Simulation summary

| Formula | Symmetry | System | Functional | Remark | Result |
|---|---|---|---|---|---|
| LiICl2 | R-3m | - | HSE06@PBE | - | computed lowest direct bandgap 3.046 eV |
| KGaF₄ (potassium tetrafluorogallate) | #119 | - | PET-MAD-S 1.6 (machine-learned potential) | - | min. optical phonon freq. at Γ (imag. as negative) -37.39 cm^-1 |
| CoRu₃Si₄ | #6 | at 2 GPa | PBE | - | cell volume per atom 13 Å³/atom |
| ZnSn₂O₃ | #129 | - | r2SCAN | doubtful: it includes the strain energy of another functional's geometry | formation enthalpy -1.4 eV per atom |